First-principles data

H_i in orthorhombic CdPdSn2O6 in #65 was studied in the study of a defect in HSE06 (with r2SCAN+rVV10's lattice and size correction), where its HSE06 defect formation energy of interstitial hydrogen in the +1 charge state (Fermi level at the VBM, H2 gas reservoir) equals 0.80 eV.
Within the study of a defect in HSE06 (with r2SCAN's lattice and size correction), H_i in monoclinic Na3Sr2Ca2In3O10 in #12 is found to have a HSE06 defect formation energy of interstitial hydrogen in the +1 charge state (Fermi level at the VBM, H2 gas reservoir) of -1.66 eV.
H_i in tetragonal Li4ZnGa2SnO8 in #96 was studied in the study of a defect in HSE06 (with r2SCAN+rVV10's lattice and size correction), where its HSE06 defect formation energy of interstitial hydrogen in the +1 charge state (Fermi level at the VBM, H2 gas reservoir) equals -2.06 eV.
Within the study of a defect in HSE06 (with r2SCAN+rVV10's lattice and size correction), H_i in tetragonal Cs2CdInOF5 in #107 is found to have a HSE06 defect formation energy of interstitial hydrogen in the +1 charge state (Fermi level at the VBM, H2 gas reservoir) of -2.18 eV.
Within the study of a defect in HSE06 (with r2SCAN's lattice and size correction), H_i in rhombohedral CuTaO3 in #167 is found to have a HSE06 defect formation energy of interstitial hydrogen in the +1 charge state (Fermi level at the VBM, H2 gas reservoir) of -0.25 eV.